Computed values

Within DFT-r2SCAN, the (010) facet of Y2Ir2Ge (C2/c) is found to have a specific surface energy of 1.39 J m-2.

Within DFT-r2SCAN, SnVO2 (R-3m) is found to have a volume per atom of 13.5 Å³ per atom.

The (20-21) facet of Re2C (P6_3/mmc) was studied in DFT-r2SCAN, where its E_vac − E_F equals 5.06 eV.

The (110) facet of Ti2Ni (I4/mmm) (spin polarization neglected) was studied in DFT-r2SCAN, where its E_vac − E_F equals 3.95 eV.

Within DFT-r2SCAN, CdAl4P4Se (R3m) is found to have a net spin moment of 0.00 μB per atom.

PdThTe2 (P3m1) was studied in rev-vdW-DF2, where its ΔH_f equals -0.94 eV/atom.

Within r2SCAN+rVV10, ordered Mg0.2Zn0.8Te (P3m1) is found to have a volume per atom of 29.2 Å³ per atom.

SrRhGe2 (Cmcm) was studied in DFT-r2SCAN, where its elastic shear modulus equals 23 GPa and its Young's modulus E equals 63 GPa.

Within PBEsol+DMFT at 600 K with a fixed double counting, paramagnetic, Co2AlGe (Fm-3m) is found to have a PM-state E_gap (DMFT) of 0.0 eV, a DMFT mass enhancement 1/Z of 1.69, a γ per formula unit (DMFT) of 25.5 mJ/(mol K²), a largest instantaneous local magnetic moment along one axis from DMFT of 1.34 Bohr magnetons and a largest persistent on-site moment along one axis in the paramagnetic DMFT solution of 0.33 Bohr magnetons.

The (213) facet of HfPdAl (Amm2) was studied in DFT-r2SCAN, where its specific surface energy equals 1.88 J m-2.

Within r2SCAN+rVV10, the (101) facet of LaNiAs2 (P4/nmm) (spin polarization neglected) is found to have an E_vac − E_F of 4.26 eV.

Zr3Fe (Cmcm) was studied in DFT-PBEsol, where its compression modulus equals 109 GPa.

Within DFT-r2SCAN, Y3Ni4As4 (Immm) is found to have an elastic shear modulus of 64 GPa and a Young's modulus E of 163 GPa.

NbRh6Be5 (Immm) (compare: mixture) was studied in DFT (LDA), where its calculated LDA band gap equals 0.00 eV.

YZrCo6B4 (Pmmm) was studied in DFT-r2SCAN (remark: the magnetic order is undecided), where its maximum on-site magnetic moment equals 0.60 Bohr magnetons, its magnetization equals 0.02 T and its magnitude of the spin polarisation P at the Fermi energy equals 15 %.

Ca2IrN2 (I4/mmm) was studied in DFT-r2SCAN, where its volume per atom equals 16.1 Å³ per atom.

Within diffusion Monte Carlo on cohesion (with LDA's fixed nodes, against r2SCAN), SrS2 (I4/mcm) is found to have a DMC correction to the cohesive energy of -0.04 eV/atom.

The (120) facet of Ti3Mo3B4 (Amm2) was studied in DFT-r2SCAN, where its specific surface energy equals 3.27 J m-2.

The (131) facet of CrB-type NbB was studied in DFT-r2SCAN, where its specific surface energy equals 3.34 J m-2.

Within DFT-r2SCAN, MnRh4 (I4/m) (remark: the crystal is unstable) is found to have a reaction energy for releasing solid Mn of 0.66 eV per Mn atom.

Within DFT-r2SCAN, wolframite-type MgWO4 (P2/c) is found to have a crystal density of 6.89 g/cm^3, an energy above the lowest-energy combination of other phases of -99 meV per atom and a cohesive energy of the solid of 6.16 eV/atom. Experimentally, MgWO4 (P2/c) has a density of 6.89 g/cm³.

The (001) facet of Zr2Ti2C3 (C2/m) was studied in DFT-r2SCAN, where its E_vac − E_F equals 3.37 eV.

Within DFT-r2SCAN, the (10-11) facet of V2PtC (P6_3/mmc) is found to have a specific surface energy of 2.46 J m-2.

Within DFT-r2SCAN, Bi2O3 (P-3m1) is found to have a crystal density of 10.10 g/cm^3, an energy above the lowest-energy combination of other phases of 104 meV per atom and a cohesive energy of the solid of 3.80 eV/atom. Experiment gives Bi2O3 (bismite, P21/c) a density of 9 g/cm³. Experiment gives Bi2O3 (monoclinic, P21/c) a cohesive energy of 3.573 eV per atom (0 K).